Benchmark for CaC2-type GdC2

Lattice constant c: calculated: r2SCAN+rVV10 6.25 Å; DFT (LDA) 6.169 Å; r2SCAN+D4 6.254 Å; rev-vdW-DF2 6.258 Å; hybrid DFT (HSE06) 6.25 Å; PBE0 6.249 Å; DFT-PBEsol 6.212 Å; B3LYP 6.286 Å; HSEsol 6.218 Å; DFT-PBE 6.269 Å; vdW-DF2 6.384 Å; HSE06+D3 6.204 Å; DFT (r2SCAN) 6.266 Å; vdW-DF-cx 6.237 Å | measured: 6.26 Å (CaC2 type); 6.275 Å (α, tetragonal CaC2 type); 6.295 Å